Crystal; Case; Method; Remark; Si 2p XPS peak shift towards higher binding energy from the average position inside the elemental silicon [eV]
SiO2/Si(110); "Si atom (bonded to 4 Si at 2.35 to 2.36 Å; 8.6 Å into the Si from the interface) in a stack"; HSE06 ΔSCF; "atoms' shifts narrowly missed their lab check; one small model of the interface; the frozen core made Si's shifts 12% too large in test molecules"; 0.00